Simulation summary

With PBEsol, we obtain for the solute Ag on the (111) surface of Ni (Fm-3m, #225) (stepped (557) surface, no reconstruction, 12.0 Å wide terraces, close-packed A steps decorated with one Ag adatom every 7.3 Å) (remark: converged only to about 0.04 eV) a work function change relative to the clean surface of -0.20 eV. With HSE06, we obtain for Cd substituting for Si (Cd_Si) in α-Si3N4 (Wyckoff position 6c, 4-fold coordinated by N, mean distance 1.73 Å, elemental reservoirs) (remark: not checked against measurements) a defect formation energy E^f for a mid-gap Fermi level of 5.69 eV, a favored charge state for the Fermi level at the gap center of -2 e, an energy of formation for net charge 0 with the electron chemical potential at the VBM of 9.57 eV, an energy of formation for net charge -1 with the electron chemical potential at the VBM of 10.36 eV and an energy of formation for net charge -2 with the electron chemical potential at the VBM of 11.82 eV.